Calculated properties

| Compound | Symmetry | Theory | Result |
|---|---|---|---|
| Sc6MnGa2 | P-62m | r²SCAN | mean-field critical temperature 1100 K; Curie-Weiss temperature θ_CW 1100 K; energy width of the spin-wave spectrum 278 meV |
| V4Ru5Zn | P4/mmm | r²SCAN | mean-field critical temperature 176 K; Curie-Weiss temperature θ_CW 176 K |
| AlTiW2O8 | P-1 | r²SCAN | mean-field critical temperature 726 K; Curie-Weiss temperature θ_CW -729 K; energy width of the spin-wave spectrum 253 meV; maximum magnon velocity 63 km s⁻¹; slowest spin-wave velocity v_sw 13 km s⁻¹ |
| RbFe2Te3 | Cmcm | r²SCAN | mean-field critical temperature 1570 K; Curie-Weiss temperature θ_CW -924 K; energy width of the spin-wave spectrum 261 meV; maximum magnon velocity 77 km s⁻¹ |